At the HSE06 level, Mg on the Ge site (MgGe) in α-quartz GeO₂ (charge -1, spin 1/2, about C2 symmetry, nucleus: Ge with 4 O at 1.74 to 1.75 Å, 3.74 Å from the atom with the most spin, mean of 2 alike) shows a quadrupole coupling eQVzz/h of ⁷³Ge of 9.90 MHz, a field-gradient asymmetry η of 0.86 and a net spin on the atom (in its Voronoi cell) of 0.000 electrons.